Relaxed structures from a DFT study of interstitial H near the interface of HfO2 on GaN(0001)

They can include metastable forms and reference structures, such as a clean host or a free molecule. Learned potentials proposed many of the starting structures, and made any amorphous part.

A periodic cell (Ga75H5Hf36N75O73, charge -1), relaxed in r2SCAN:
264
Lattice="11.4785 0 0 -0.4415 11.47 0 0.3635 -0.1144 23.3649" pbc="T T T"
N 6.705 0.406 0.083
N 8.943 2.58 0.064
N 5.789 3.334 0.076
N 2.56 3.945 0.115
N 10.979 4.699 0.13
N 4.872 6.338 0.124
N 10.231 7.855 0.097
N 0.976 10.234 0.111
N 0.546 1.564 0.181
N 1.815 7.002 0.154
N 6.986 8.61 0.224
N 4.158 9.322 0.242
N 8.015 5.609 0.297
N 9.308 10.902 0.347
N 3.658 0.951 0.373
Ga 4.373 4.536 0.712
Ga 0.534 8.411 0.693
Ga 8.793 9.048 0.731
Ga 8.466 0.824 0.774
Ga 10.717 2.893 0.805
Ga 7.554 3.768 0.78
Ga 1.256 5.239 0.799
Ga 9.833 6.087 0.815
Ga 5.839 10.05 0.824
Ga 2.785 10.564 0.757
Ga 5.386 1.591 0.882
Ga 2.23 2.168 0.887
Ga 6.613 6.844 0.918
Ga 3.557 7.579 0.881
Ga -0.356 11.358 0.992
N 4.44 4.543 2.72
N 0.505 8.372 2.709
N 8.876 9.112 2.737
N 8.462 0.744 2.754
N 5.371 1.517 2.815
N 2.259 2.233 2.829
N 10.67 2.983 2.784
N 7.573 3.79 2.759
N 1.353 5.293 2.764
N 9.778 6.079 2.78
N 6.656 6.831 2.844
N 3.57 7.595 2.82
N 5.821 9.957 2.801
N 2.718 10.645 2.762
N -0.383 11.394 2.891
Ga 6.708 0.248 3.428
Ga 3.6 0.954 3.405
Ga 8.897 2.513 3.41
Ga 5.794 3.312 3.395
Ga 2.693 4.034 3.398
Ga 11.079 4.78 3.411
Ga 8.014 5.571 3.418
Ga 4.884 6.309 3.42
Ga 1.791 7.085 3.393
Ga 10.219 7.873 3.382
Ga 7.119 8.64 3.404
Ga 4.053 9.396 3.393
Ga 0.974 10.117 3.425
Ga 9.298 10.891 3.411
Ga 0.495 1.728 3.46
N 6.701 0.222 5.376
N 3.599 0.971 5.361
N 0.493 1.743 5.404
N 8.899 2.509 5.379
N 5.804 3.292 5.354
N 2.703 4.045 5.363
N 11.089 4.798 5.379
N 8.011 5.575 5.379
N 4.908 6.334 5.375
N 1.808 7.093 5.364
N 10.213 7.867 5.36
N 7.128 8.629 5.372
N 4.044 9.386 5.361
N 0.949 10.14 5.385
N 9.32 10.908 5.371
Ga 8.46 0.72 6.018
Ga 5.371 1.494 5.97
Ga 2.273 2.25 5.981
Ga 10.657 3.025 6.036
Ga 7.575 3.789 5.996
Ga 4.473 4.554 5.99
Ga 1.374 5.314 6.007
Ga 9.777 6.087 6.012
Ga 6.677 6.852 6.005
Ga 3.579 7.61 5.994
Ga 0.49 8.362 6.02
Ga 8.888 9.132 6.023
Ga 5.806 9.902 5.998
Ga 2.72 10.655 5.995
Ga 11.089 11.418 5.998
N 5.385 1.481 7.913
N 2.278 2.254 7.927
N 4.489 4.557 7.935
N 2.716 10.661 7.945
N 11.533 -0.031 7.955
N 8.466 0.709 7.973
N 10.67 3.034 8.011
N 7.587 3.786 7.951
N 1.379 5.319 7.978
N 9.775 6.088 7.98
N 6.678 6.861 7.973
N 3.578 7.613 7.961
N 0.484 8.368 7.982
N 8.893 9.143 7.986
N 5.802 9.9 7.952
Ga 3.619 0.986 8.536
Ga 5.809 3.261 8.537
Ga 2.728 4.033 8.545
Ga 6.691 0.203 8.593
Ga 0.532 1.736 8.598
Ga 8.891 2.49 8.59
Ga 11.094 4.834 8.645
Ga 8.003 5.58 8.592
Ga 4.905 6.343 8.593
Ga 1.819 7.107 8.611
Ga 7.125 8.652 8.637
Ga 4.044 9.397 8.597
Ga 0.939 10.169 8.568
Ga 10.193 7.867 8.653
Ga 9.351 10.916 8.65
N 6.701 0.195 10.541
N 3.644 0.996 10.458
N 5.821 3.247 10.463
N 2.766 4.024 10.48
N 7.982 5.576 10.546
N 0.935 10.187 10.503
N 0.566 1.754 10.57
N 8.894 2.47 10.559
N 4.881 6.348 10.559
N 1.8 7.108 10.594
N 10.184 7.868 10.614
N 7.117 8.676 10.59
N 4.033 9.409 10.553
N 9.376 10.927 10.617
N 11.106 4.848 10.66
Ga 2.372 2.254 11.129
Ga 10.674 3.017 11.079
Ga 7.555 3.769 11.07
Ga 4.528 4.521 11.116
Ga 1.474 5.268 11.142
Ga 6.669 6.891 11.138
Ga 0.467 8.439 11.127
Ga 2.708 10.708 11.089
Ga 8.44 0.661 11.196
Ga 5.394 1.485 11.163
Ga 3.57 7.648 11.197
Ga 11.581 -0.03 11.265
Ga 9.703 6.11 11.321
Ga 5.771 9.936 11.283
Ga 8.878 9.15 11.358
O 10.6 2.793 12.925
O 7.55 3.671 12.942
O 4.828 4.234 12.933
O 2.096 5.264 12.936
H 8.86 9.23 12.906
O 2.506 11.024 12.867
O 5.357 1.294 12.964
O 2.518 2.374 13.015
O 6.432 6.922 12.976
O 0.626 8.622 12.996
O 0.338 0.085 13.129
O 8.299 0.61 13.118
O 9.259 6.223 13.1
O 3.404 7.874 13.074
O 5.639 9.935 13.143
Hf 8.838 2.455 13.945
Hf 1.551 7.04 13.887
Hf 0.702 1.944 13.991
Hf 6.473 5.124 14.056
Hf 3.906 0.851 14.17
Hf 5.154 8.06 14.191
Hf 3.385 4.359 14.345
Hf 1.237 10.192 14.343
O 4.744 6.059 14.605
O 11.469 5.974 14.684
Hf 6.862 11.099 14.675
Hf 9.472 6.166 15.039
O 6.843 9.011 14.992
O 9.061 4.084 15.096
O 1.861 0.821 15.17
O 1.527 3.44 15.169
O 3.08 10.481 15.171
O 10.481 1.81 15.356
O 2.46 5.914 15.409
O 1.507 8.295 15.447
O 5.542 0.439 15.537
O 7.753 1.716 15.544
O 3.968 2.558 15.467
O 7.477 6.254 15.539
O 6.025 4.104 15.737
O -0.132 10.147 15.814
O 8.568 10.759 15.857
O 4.305 8.411 16.094
O 9.702 7.925 16.257
Hf 0.731 4.944 16.351
Hf 10.76 0.179 16.679
Hf 5.995 2.257 16.688
Hf 7.884 8.926 16.669
O 10.078 5.242 16.933
Hf 4.177 10.407 16.866
Hf 9.407 3.143 16.959
Hf 2.979 7.163 16.983
Hf 2.488 2.25 17.054
O 6.218 10.275 17.09
Hf 0.028 8.589 17.218
O 4.644 5.869 17.288
O 2.432 4.391 17.415
Hf 6.649 5.479 17.365
O 0.842 6.645 17.415
O 11.515 3.414 17.457
O 0.904 1.074 17.611
O 7.554 3.527 17.576
O 3.607 0.595 17.694
O 6.839 7.538 17.746
O 2.09 8.981 17.826
O 9.818 1.423 18.045
O 4.464 2.94 18.09
O 10.517 10.181 18.19
O 6.144 1.04 18.372
O 8.06 9.608 18.679
Hf 3.838 4.819 18.834
O 8.398 5.971 18.844
Hf 10.317 5.755 18.916
O 4.449 9.843 18.867
O 3.092 6.803 19.067
O 10.755 7.702 19.089
Hf 11.557 2.235 19.169
Hf 6.329 10.707 19.183
O 2.222 2.647 19.303
O 5.907 4.977 19.276
O 10.11 3.745 19.522
Hf 4.302 1.337 19.608
Hf 7.502 7.647 19.686
Hf 2.835 8.966 19.716
H 5.661 7.413 19.974
Hf 9.55 10.483 19.953
O 11.359 0.561 20.297
O 2.218 10.708 20.343
O 8.338 0.285 20.427
O 1.443 5.095 20.643
O 5.637 0.196 20.737
O 5.531 2.627 20.686
O 6.52 9.323 20.749
O 9.001 8.636 20.813
O 1.313 7.926 20.871
O 3.94 4.779 20.992
O 10.164 5.869 21.069
O 0.221 2.864 21.244
Hf 6.179 4.525 21.188
O 3.865 8.047 21.243
O 7.95 3.461 21.251
Hf 10.791 7.865 21.279
O 11.023 9.905 21.329
O 2.94 1.49 21.357
Hf 2.169 3.365 21.444
O 7.07 6.431 21.388
Hf 2.592 6.491 21.439
Hf 7.049 1.42 21.517
Hf 1.379 -0.043 21.622
Hf 9.999 3.912 21.615
Hf 5.739 8.035 21.974
H 3.981 0.933 22.718
H 8.248 5.746 22.672
H 9.794 10.771 22.703

A periodic cell (Ga75H5Hf36N75O73, charge +1), relaxed in r2SCAN:
264
Lattice="11.4785 0 0 -0.4415 11.47 0 0.3635 -0.1144 23.3649" pbc="T T T"
N 6.719 0.446 0.067
N 0.577 1.634 0.149
N 8.929 2.631 0.07
N 5.755 3.431 0.073
N 4.862 6.427 0.123
N 10.261 7.891 0.077
N 0.993 10.29 0.104
N 2.562 4.034 0.15
N 10.967 4.749 0.159
N 1.838 7.076 0.213
N 7.006 8.658 0.189
N 4.161 9.378 0.2
N 3.656 1.02 0.328
N 8.003 5.66 0.257
N 9.333 10.957 0.304
Ga 4.361 4.612 0.748
Ga 0.542 8.474 0.721
Ga 8.828 9.099 0.704
Ga 8.482 0.872 0.782
Ga 5.386 1.665 0.846
Ga 10.713 2.943 0.812
Ga 7.53 3.816 0.783
Ga 1.239 5.3 0.842
Ga 9.828 6.136 0.827
Ga 5.842 10.105 0.837
Ga 2.795 10.634 0.757
Ga 2.247 2.243 0.903
Ga 6.631 6.883 0.944
Ga 3.56 7.659 0.937
Ga -0.336 11.426 0.976
N 8.468 0.784 2.742
N 7.571 3.837 2.75
N 4.441 4.603 2.734
N 0.507 8.423 2.716
N 8.884 9.158 2.707
N 2.731 10.694 2.747
N 5.377 1.564 2.78
N 2.267 2.281 2.831
N 10.674 3.023 2.782
N 1.349 5.345 2.789
N 9.772 6.126 2.779
N 6.662 6.878 2.843
N 3.579 7.651 2.847
N 5.826 9.997 2.786
N -0.375 11.444 2.869
Ga 6.71 0.296 3.418
Ga 3.611 1.003 3.405
Ga 8.899 2.555 3.408
Ga 5.794 3.355 3.395
Ga 2.693 4.083 3.414
Ga 11.074 4.822 3.421
Ga 8.017 5.609 3.43
Ga 4.89 6.359 3.444
Ga 1.79 7.134 3.414
Ga 10.22 7.918 3.387
Ga 7.134 8.689 3.406
Ga 4.059 9.451 3.415
Ga 0.981 10.169 3.425
Ga 9.309 10.932 3.404
Ga 0.5 1.772 3.465
N 5.806 3.322 5.347
N 6.705 0.252 5.361
N 3.605 1.004 5.354
N 0.498 1.775 5.402
N 8.901 2.54 5.37
N 2.706 4.077 5.37
N 11.088 4.829 5.382
N 8.012 5.606 5.38
N 4.913 6.369 5.384
N 1.813 7.127 5.373
N 10.215 7.899 5.356
N 7.134 8.662 5.362
N 4.05 9.422 5.367
N 0.955 10.175 5.378
N 9.327 10.938 5.359
Ga 11.536 -0.021 5.997
Ga 8.465 0.75 6.008
Ga 5.376 1.523 5.968
Ga 2.277 2.28 5.984
Ga 10.659 3.053 6.037
Ga 7.576 3.816 5.994
Ga 4.477 4.584 5.993
Ga 1.375 5.344 6.013
Ga 9.779 6.119 6.014
Ga 6.682 6.885 6.012
Ga 3.582 7.643 6.004
Ga 0.492 8.396 6.02
Ga 8.893 9.163 6.023
Ga 5.814 9.934 5.999
Ga 2.723 10.689 5.997
N 5.39 1.497 7.907
N 2.282 2.27 7.929
N 7.589 3.801 7.946
N 4.493 4.575 7.934
N 5.809 9.914 7.949
N 2.719 10.677 7.943
N 11.538 -0.014 7.952
N 8.472 0.727 7.963
N 10.673 3.049 8.012
N 1.382 5.335 7.981
N 9.777 6.107 7.978
N 6.68 6.879 7.973
N 3.581 7.629 7.966
N 0.486 8.385 7.979
N 8.894 9.16 7.982
Ga 3.624 1.001 8.53
Ga 5.81 3.278 8.529
Ga 2.733 4.049 8.543
Ga 6.698 0.217 8.579
Ga 0.535 1.751 8.597
Ga 8.893 2.505 8.583
Ga 11.095 4.85 8.638
Ga 8.004 5.596 8.584
Ga 4.909 6.357 8.595
Ga 1.82 7.123 8.608
Ga 10.195 7.885 8.65
Ga 7.13 8.664 8.639
Ga 4.05 9.411 8.591
Ga 0.942 10.183 8.561
Ga 9.355 10.93 8.64
N 6.71 0.193 10.526
N 3.652 0.996 10.454
N 5.818 3.253 10.455
N 2.773 4.027 10.48
N 7.983 5.579 10.535
N 4.038 9.409 10.549
N 0.939 10.186 10.497
N 0.569 1.754 10.58
N 8.894 2.475 10.559
N 4.885 6.349 10.566
N 1.8 7.11 10.598
N 10.185 7.875 10.614
N 7.12 8.67 10.596
N 9.38 10.926 10.609
N 11.106 4.852 10.654
Ga 5.407 1.487 11.135
Ga 2.382 2.256 11.114
Ga 10.675 3.024 11.066
Ga 7.55 3.777 11.052
Ga 4.533 4.523 11.123
Ga 1.474 5.265 11.125
Ga 6.675 6.883 11.143
Ga 0.467 8.441 11.121
Ga 2.711 10.706 11.066
Ga 11.583 -0.039 11.249
Ga 8.446 0.661 11.172
Ga 3.571 7.649 11.184
Ga 9.701 6.113 11.301
Ga 5.777 9.935 11.266
Ga 8.879 9.154 11.355
O 5.411 1.265 12.938
O 10.596 2.791 12.925
O 7.508 3.653 12.923
O 2.087 5.239 12.932
H 8.85 9.25 12.907
O 2.516 10.988 12.858
O 2.537 2.337 13.008
O 4.827 4.22 12.954
O 6.425 6.863 12.993
O 0.63 8.61 13.003
O 0.347 0.033 13.129
O 8.323 0.591 13.107
O 9.236 6.22 13.076
O 3.4 7.848 13.077
O 5.655 9.909 13.133
Hf 0.697 1.893 13.936
Hf 8.82 2.458 13.894
Hf 1.54 7.01 13.856
Hf 3.97 0.782 14.113
Hf 6.46 5.08 14.108
Hf 5.159 8.014 14.159
Hf 3.361 4.302 14.336
Hf 1.254 10.159 14.338
O 4.726 6.022 14.643
Hf 6.932 11.025 14.632
O 11.439 5.974 14.668
Hf 9.43 6.179 15.01
O 6.844 8.962 14.967
O 1.461 3.393 15.103
O 8.922 4.097 15.053
O 1.897 0.802 15.168
O 3.11 10.431 15.167
O 10.479 1.805 15.351
O 4.022 2.47 15.4
O 2.42 5.873 15.39
O 5.619 0.346 15.532
O 1.508 8.241 15.47
O 7.79 1.698 15.552
O 7.434 6.327 15.631
O 6.013 4.07 15.804
O -0.101 10.141 15.821
O 8.572 10.668 15.89
O 4.323 8.359 16.107
Hf 0.697 4.892 16.285
O 9.714 7.915 16.25
Hf 10.711 0.15 16.669
Hf 6.059 2.173 16.691
Hf 7.814 8.735 16.675
O 10.006 5.26 16.824
Hf 4.235 10.365 16.844
Hf 2.532 2.061 16.894
Hf 9.352 3.106 16.896
Hf 2.994 7.105 16.904
O 6.272 10.112 17.134
O 2.46 4.165 17.211
Hf 0.027 8.549 17.194
Hf 6.613 5.427 17.445
O 4.555 5.782 17.352
O 0.845 6.518 17.492
O 0.869 1.207 17.604
O 7.528 3.425 17.607
O 11.345 3.585 17.588
O 3.533 0.414 17.708
O 2.073 8.845 17.893
O 9.804 1.416 18.025
O 6.802 7.472 17.97
O 4.369 2.672 18.118
O 10.679 10.184 18.193
O 6.133 0.862 18.337
O 8.241 9.496 18.66
Hf 3.723 4.447 18.787
Hf 10.372 5.609 18.814
O 8.406 5.812 18.752
O 4.442 9.838 18.863
O 3.171 6.725 19.104
O 10.607 7.623 19.084
Hf 11.531 2.313 19.207
O 5.78 4.749 19.242
H 4.133 6.838 19.22
Hf 6.438 10.516 19.152
O 1.996 3.136 19.431
O 10.038 3.741 19.622
Hf 4.353 0.982 19.658
Hf 7.899 7.539 19.767
Hf 2.821 9.004 19.752
Hf 9.695 10.452 19.934
O 11.42 0.584 20.311
O 8.394 0.134 20.403
O 2.427 10.807 20.387
O 6.479 8.907 20.463
O 5.517 2.423 20.721
O 5.766 -0.019 20.754
O 1.443 7.94 20.889
O 3.83 4.703 20.953
O 1.256 5.291 21.022
O 9.947 5.942 21.023
O 9.106 8.703 20.964
O 4.035 7.946 21.067
O 2.87 1.573 21.225
O 7.895 3.395 21.244
Hf 6.092 4.347 21.169
O 6.825 6.418 21.166
O 11.23 9.852 21.197
O 11.574 2.878 21.306
Hf 10.908 7.793 21.277
Hf 7.129 1.303 21.476
Hf 2.022 3.425 21.522
Hf 1.432 0.003 21.627
Hf 2.689 6.472 21.578
Hf 9.924 3.964 21.667
Hf 5.775 8.042 22.091
H 8.252 5.786 22.633
H 3.975 1.02 22.677
H 9.786 10.857 22.656

A periodic cell (Ga75H5Hf36N75O73, net moment 1 μB), relaxed in r2SCAN:
264
Lattice="11.4785 0 0 -0.4415 11.47 0 0.3635 -0.1144 23.3649" pbc="T T T"
N 6.752 0.452 0.103
N 0.658 1.697 0.131
N 8.951 2.663 0.085
N 5.798 3.416 0.113
N 10.29 7.93 0.065
N 1.025 10.302 0.09
N 2.627 4.005 0.229
N 8.051 5.665 0.24
N 4.932 6.418 0.154
N 1.912 7.106 0.178
N 7.04 8.666 0.185
N 4.203 9.386 0.191
N 3.692 1.024 0.321
N 9.373 10.999 0.296
N 11.072 4.805 0.39
Ga 0.604 8.472 0.684
Ga 8.854 9.139 0.685
Ga 2.835 10.633 0.73
Ga 8.505 0.892 0.787
Ga 10.743 2.907 0.774
Ga 7.554 3.833 0.803
Ga 4.417 4.613 0.769
Ga 9.832 6.224 0.816
Ga 5.875 10.104 0.824
Ga 5.418 1.661 0.87
Ga 1.412 5.366 0.88
Ga 6.667 6.901 0.944
Ga 3.604 7.664 0.905
Ga -0.282 11.456 0.937
Ga 2.318 2.248 0.96
N 8.507 0.802 2.747
N 0.55 8.433 2.7
N 8.923 9.177 2.696
N 2.77 10.703 2.735
N 0.107 -0.001 2.839
N 5.41 1.569 2.802
N 10.716 3.047 2.755
N 7.609 3.852 2.765
N 4.49 4.611 2.759
N 1.418 5.368 2.828
N 9.811 6.141 2.764
N 6.71 6.891 2.847
N 3.627 7.663 2.836
N 5.866 10.006 2.785
N 2.313 2.283 2.873
Ga 6.748 0.301 3.419
Ga 3.651 0.997 3.424
Ga 8.94 2.574 3.404
Ga 5.832 3.361 3.409
Ga 2.747 4.092 3.438
Ga 11.129 4.844 3.406
Ga 8.055 5.623 3.434
Ga 4.933 6.374 3.443
Ga 1.844 7.164 3.421
Ga 10.265 7.941 3.373
Ga 7.174 8.703 3.401
Ga 4.098 9.458 3.403
Ga 1.017 10.183 3.402
Ga 9.353 10.949 3.389
Ga 0.538 1.787 3.463
N 10.248 7.907 5.342
N 9.362 10.946 5.345
N 6.737 0.258 5.362
N 3.636 1.005 5.368
N 0.526 1.786 5.398
N 8.937 2.55 5.364
N 5.839 3.326 5.358
N 2.742 4.082 5.387
N 11.122 4.84 5.368
N 8.047 5.614 5.38
N 4.947 6.375 5.385
N 1.848 7.141 5.378
N 7.166 8.669 5.358
N 4.081 9.429 5.361
N 0.984 10.185 5.361
Ga 11.567 -0.013 5.99
Ga 8.498 0.756 6
Ga 5.408 1.526 5.974
Ga 2.308 2.284 5.991
Ga 10.691 3.067 6.034
Ga 7.607 3.823 5.996
Ga 4.512 4.592 6.003
Ga 1.409 5.354 6.01
Ga 9.814 6.127 6.01
Ga 6.713 6.893 6.01
Ga 3.619 7.65 6.006
Ga 0.524 8.408 6.012
Ga 8.924 9.171 6.012
Ga 5.843 9.939 5.998
Ga 2.752 10.69 5.997
N 11.56 -0.011 7.941
N 5.41 1.497 7.909
N 2.305 2.271 7.934
N 7.607 3.803 7.944
N 4.515 4.576 7.942
N 5.831 9.914 7.946
N 2.74 10.679 7.941
N 8.494 0.729 7.951
N 10.697 3.057 8.002
N 1.405 5.338 7.974
N 9.803 6.11 7.97
N 6.701 6.879 7.967
N 3.607 7.628 7.964
N 0.509 8.389 7.968
N 8.916 9.161 7.969
Ga 3.648 1 8.54
Ga 5.827 3.275 8.539
Ga 6.718 0.219 8.577
Ga 0.554 1.755 8.593
Ga 8.916 2.508 8.572
Ga 2.752 4.054 8.553
Ga 11.122 4.856 8.642
Ga 8.027 5.599 8.578
Ga 4.931 6.356 8.605
Ga 1.842 7.125 8.605
Ga 10.219 7.889 8.643
Ga 7.152 8.661 8.636
Ga 4.068 9.411 8.59
Ga 0.962 10.185 8.559
Ga 9.376 10.931 8.628
N 6.721 0.19 10.518
N 3.67 0.992 10.463
N 8.909 2.475 10.536
N 5.822 3.238 10.464
N 2.78 4.027 10.489
N 7.999 5.576 10.521
N 4.045 9.403 10.54
N 0.948 10.184 10.489
N 0.575 1.755 10.566
N 4.896 6.34 10.569
N 1.814 7.106 10.58
N 10.202 7.877 10.599
N 7.135 8.657 10.589
N 9.391 10.922 10.588
N 11.125 4.855 10.651
Ga 7.562 3.775 11.032
Ga 2.387 2.25 11.113
Ga 10.683 3.027 11.061
Ga 4.54 4.514 11.146
Ga 0.486 8.433 11.121
Ga 2.719 10.7 11.073
Ga 11.589 -0.038 11.238
Ga 8.462 0.662 11.152
Ga 5.422 1.473 11.174
Ga 1.492 5.273 11.154
Ga 6.689 6.87 11.159
Ga 3.577 7.642 11.187
Ga 5.787 9.924 11.246
Ga 9.717 6.115 11.29
Ga 8.894 9.15 11.345
O 10.577 2.806 12.913
O 7.491 3.634 12.885
H 8.864 9.253 12.896
O 2.477 10.982 12.852
O 5.429 1.177 12.979
O 2.508 2.304 12.994
O 4.801 4.168 12.965
O 2.094 5.26 12.96
O 9.235 6.248 13.049
O 6.42 6.81 12.993
O 0.629 8.596 12.99
O 0.306 0.052 13.109
O 8.323 0.595 13.068
O 3.385 7.84 13.064
O 5.651 9.886 13.097
Hf 0.686 1.919 13.921
Hf 8.796 2.452 13.886
Hf 1.536 7.021 13.929
Hf 3.928 0.746 14.138
Hf 6.466 5.028 14.123
Hf 5.12 7.969 14.169
Hf 1.178 10.168 14.333
Hf 3.371 4.343 14.388
O 4.709 5.985 14.619
Hf 6.831 11.058 14.553
O 11.406 5.962 14.655
O 8.81 4.116 15.015
Hf 9.381 6.213 14.99
O 6.756 9.006 14.99
O 1.441 3.417 15.082
O 1.841 0.81 15.157
O 3.025 10.426 15.16
O 10.412 1.853 15.348
O 4.001 2.447 15.394
O 7.67 1.709 15.48
O 2.407 5.912 15.464
O 1.348 8.293 15.485
O 5.562 0.262 15.569
O 7.375 6.299 15.595
O 5.912 4.067 15.819
O 11.264 10.2 15.782
O 8.454 10.74 15.908
O 4.176 8.297 15.984
O 9.635 7.946 16.202
Hf 0.673 4.905 16.285
Hf 10.633 0.198 16.676
Hf 5.988 2.152 16.704
Hf 7.766 8.815 16.672
O 9.91 5.267 16.779
Hf 2.511 2.053 16.872
Hf 9.29 3.147 16.877
Hf 4.143 10.229 16.862
Hf 2.947 7.108 17.146
O 2.392 4.124 17.239
Hf -0.042 8.593 17.153
O 6.131 10.019 17.245
Hf 6.537 5.434 17.449
O 4.496 5.781 17.403
O 0.672 6.549 17.475
O 3.502 0.4 17.601
O 0.822 1.278 17.619
O 7.467 3.444 17.572
O 11.263 3.65 17.611
O 6.836 7.464 17.916
O 1.94 8.883 17.921
O 9.736 1.464 18.015
O 4.224 2.623 18.193
O 10.613 10.227 18.168
H 4.141 8.111 18.341
O 6.201 0.962 18.374
O 8.201 9.552 18.659
Hf 10.3 5.622 18.755
O 8.338 5.77 18.773
Hf 3.617 4.52 18.852
O 4.332 10.269 18.983
O 10.406 7.638 19.069
Hf 11.479 2.356 19.23
O 2.736 6.393 19.23
Hf 6.417 10.589 19.189
O 5.718 4.722 19.257
Hf 4.331 0.887 19.588
O 1.79 3.364 19.585
O 9.947 3.743 19.597
Hf 7.891 7.562 19.714
Hf 2.935 8.867 19.683
Hf 9.656 10.479 19.933
O 11.432 0.582 20.27
O 8.403 0.173 20.431
O 6.413 8.897 20.397
O 2.387 10.665 20.384
O 5.794 0.003 20.836
O 5.481 2.412 20.776
O 1.359 7.915 20.819
O 3.754 4.625 21.028
O 9.97 5.925 21.024
O 9.043 8.73 20.977
O 2.823 1.523 21.099
O 4.021 7.874 21.122
O 7.843 3.399 21.234
Hf 5.993 4.327 21.154
O 6.846 6.425 21.153
Hf 10.86 7.812 21.249
O 11.166 9.855 21.209
O 11.424 2.852 21.379
Hf 2.6 6.397 21.402
Hf 1.458 -0.09 21.544
Hf 7.104 1.323 21.509
Hf 1.938 3.303 21.649
Hf 9.782 3.959 21.586
O 1.086 5.187 21.649
Hf 5.79 8.012 22.048
H 8.244 5.804 22.624
H 9.811 10.899 22.646
H 4.019 1.035 22.671
